Calculated properties

[OFR2] Mo3PtB4 [Pmmm, no. 47]: calculated band gap = 0.00 eV
[r²SCAN+D3(BJ)] tantalum disulfide (TaS2) [R-3m, no. 166], +2% axial strain in the [0001] direction: calculated band gap = 0.00 eV
[mBJ] NaLiHfTeO6 [R3, no. 146]: calculated band gap = 5.18 eV
[DFT (LDA)] Y2TiCoSi2 [P-4m2]: calculated band gap = 0.00 eV
[hybrid DFT (HSE06)] Nb2MoReSe8 [P3m1, no. 156], -2% biaxial strain parallel to (0001): calculated band gap = 0.00 eV
[DFT-PBEsol] Co3Sn2 [P4/mmm, no. 123]: calculated band gap = 0.00 eV
[WC] ordered Sc3As2Se0.5S0.5 [C2, no. 5]: calculated band gap = 0.00 eV
[hybrid DFT (HSE06)] ordered W1.5Mo0.5CuAl5 [P4/mmm, no. 123], -0.5% biaxial strain parallel to (001): calculated band gap = 0.00 eV
[hybrid DFT (HSE06)] ordered Mg0.25Zn0.75Se [Cm, no. 8]: calculated band gap = 2.56 eV
[GW (G0W0 from r²SCAN)] C10H10I2CdN6O2 [P-1, no. 2]: calculated band gap = 4.23 eV
[hybrid DFT (HSE06)] ordered Si0.2Ge0.8 [R-3m, no. 166], 1.5 GPa: calculated band gap = 0.98 eV; vs observed: Si0.2Ge0.8 (alloy, Fd-3m) at ambient pressure: band gap 0.86 eV (single crystal)
[mBEEF] C50H48N6Se2 [P-1, no. 2]: calculated band gap = 0.97 eV